First-principles data

Formula & Space group & Case & Theory & Remark & ¹³⁹La Fermi contact hyperfine coupling [MHz] & ¹³⁹La dipolar hyperfine term A$_{dip}$ (A∥ = A$_{iso}$ + 2A_dip) [MHz] \\
\hline
A-type La$_2$O$_3$ & - & pair made of an Al atom occupying a La lattice site and an Al atom occupying a La lattice site, charge +1, spin 1/2, about C1 symmetry, nucleus: La with 7 O at 2.35 to 2.81 Å, 2.81 Å from the atom with the most spin, mean of 2 alike & DFT-HSE06 & the isotropic part lacks core polarization & -11.1 & -1.06 \\
HfO$_4$Zr & Pc, #7 & pair made of an Al atom occupying a Hf lattice site and a La atom occupying a Zr lattice site, polar orthorhombic phase, Hf and Zr in alternate (001) planes, charge -1, spin 1/2, about C1 symmetry, nucleus: La with 8 O at 2.32 to 2.75 Å, part of the defect, 2.5 Å from the atom with the most spin & PBEsol on HSE06 geometries & this charge is never the stable one; the isotropic part lacks core polarization & 29.1 & 19.8 \\
ZrSiO4 & I41/amd & La on Zr's site next to a vacancy of O, charge -2, spin 1/2, about Cs symmetry, nucleus: La with 7 O at 2.33 to 2.60 Å, part of the defect, 3.49 Å from the atom with the most spin & DFT-HSE06 & hardly checked against measurements for such a metal; the isotropic part lacks core polarization & -32.0 & -5.44 \\
corundum (Al$_2$O$_3$) & - & pair made of a La atom occupying an Al lattice site and a La atom occupying an Al lattice site, charge +1, spin 1/2, about C1 symmetry, nucleus: La with 10 O at 2.15 to 3.01 Å, part of the defect, 4.11 Å from the atom with the most spin & DD-PBE0 on HSE06 geometries & the isotropic part lacks core polarization & 55.5 & 47.7 \\
monoclinic O$_2$Zr & P2$_1$/c, #14 & pair made of a La atom occupying a Zr lattice site and a La atom occupying a Zr lattice site, charge -1, spin 1/2, about C1 symmetry, nucleus: La with 7 O at 2.21 to 2.54 Å, part of the defect, 2.54 Å from the atom with the most spin & r2SCAN on HSE06 geometries & this charge is never the stable one; the isotropic part lacks core polarization & 31.8 & 17.7 \\
monoclinic HfO$_2$ & - & pair made of a La atom occupying a Hf lattice site and a Si atom occupying a Hf lattice site, charge 0, spin 1/2, about C1 symmetry, nucleus: La with 7 O at 2.22 to 2.60 Å, part of the defect, 4.41 Å from the atom with the most spin & PBEsol on HSE06 geometries & a lower, rearranged state exists; the isotropic part lacks core polarization & 38.7 & 11.8 \\
zircon-type HfO$_4$Si & - & pair made of a La atom occupying a Hf lattice site and a La atom occupying a Hf lattice site, charge -1, spin 1/2, about C2h symmetry, nucleus: La with 8 O at 2.27 to 2.50 Å, part of the defect, 2.33 Å from the atom with the most spin, mean of 2 alike & DD-PBE0 on HSE06 geometries & the isotropic part lacks core polarization & -31.8 & 55.9 \\